Au3CsS2 (P-3m1), temperature: 300 K by r²SCAN+rVV10 → lattice thermal conductivity within one 100 nm grain (a) 0.70 W/(m K), lattice thermal conductivity within one 100 nm grain (b) 0.70 W/(m K), lattice thermal conductivity within one 100 nm grain (c) 0.37 W/(m K)
VMnCuS4 (Imma), temperature: 600 K by DFT-r2SCAN (remark: metallic, and in good metals electrons carry most of the heat; the lattice part leaves out scattering by electrons, so may be too high) → lattice thermal conductivity (a) 3.0 W/(m K), lattice thermal conductivity (b) 3.1 W/(m K), lattice thermal conductivity (c) 3.6 W/(m K)